Computed values

| Crystal | Symmetry | Case | Functional | Remark | Result |
|---|---|---|---|---|---|
| Ga5Al3P8 | Cm | neutral Ga vacancy (site 1 of 5), 32-atom cell | PBEsol | doubtful | total magnetic moment per cell 0.444 Bohr magnetons; largest single-site spin moment (m_max) 0.138 Bohr magnetons |
| Al2S3 | R-3c | - | PBEsol+D3 | - | V/N 16.9 Å3/atom |